Calculated properties

We ran DFT (r2SCAN) on Ru1 Ta2 (P4/mmm, tetragonal) and found that its unit-cell parameter a is 3.193 Å, its unit-cell edge length c is 9.684 Å, its density ρ is 15.57 g cm⁻³ and its average nearest-neighbor distance is 2.762 Å. When Pt4SnSi3S4 (P1) is calculated with DFT (r2SCAN), the mean clamped-ion dielectric constant is 14.45 and the directionally averaged long-wavelength refractive index is 3.802. We ran DFT (r2SCAN) on B2 NiMn (Pm-3m) (-1.6% uniaxial strain along [110]) and found that its density ρ is 7.603 g cm⁻³, its average nearest-neighbor distance is 2.521 Å, its shortest Ni–neighbor distance in the first coordination shell is 2.521 Å, its first-shell Ni bond distance (max.) is 2.532 Å and its mean transverse normal strain is 0.530 %. When Hf1 Y4 Zn6 Zr1 (C2/m, monoclinic) is calculated with DFT-PBEsol, the density of states within about 0.4 eV of the Fermi energy is 0.908 states/eV per atom, the Hill shear modulus is 36.10 GPa, the Young's modulus E in the Hill approximation is 94.17 GPa, the Γ-point frequency of the computational cell's topmost phonon branch is 187.3 1/cm, the mixing enthalpy with respect to P-3m1 Y2ZrZn3 and P-3m1 Y2HfZn3 is -0.304 meV/atom and the Hill-averaged Poisson ratio is 0.304. We ran PET-OMat-S (machine-learned potential) on Cu1 Ir1 Pt2 (Pmmm, orthorhombic) and found that its formation enthalpy is 0.00 eV/atom. When Ga3 Ge2 Ni1 Sc3 (P-62m, hexagonal) is calculated with HSE12s+SOC, the density of states within about 0.2 eV of the Fermi energy is 0.384 states/eV per atom. When Sn2 Sr1 (P-3m1, trigonal) is calculated with hybrid DFT (HSE06), the frequency of the lowest Γ-point optical mode (negative values denote imaginary frequencies) is 95.82 1/cm. When SnNb4Ge5 (R3m) is calculated with AM05 (remark: doubtful: it includes the strain energy of another functional's geometry), the formation enthalpy is 0.05 eV/atom. When Ag2 K2 S4 Th1 (C2/m, monoclinic) is calculated with TASK, the theoretical minimum vertical band gap is 2.709 eV. We ran HISS on GeSn9 (R3m) (+3% biaxial strain in the (0001) plane, other dimensions held) and found that its density of states within about 0.2 eV of the Fermi energy is 0.043 states/eV per atom, its E_strain is 21.62 meV/atom and its average in-plane stress (tensile positive) is 3.240 GPa. We ran hybrid DFT (HSE06) on Bi1 In1 O3 (R3c, rhombohedral) and found that its theoretical E_gap is 4.25 eV. When WTiRh6 (P-6m2) is calculated with DFT-PBEsol, the bulk modulus is 291 GPa.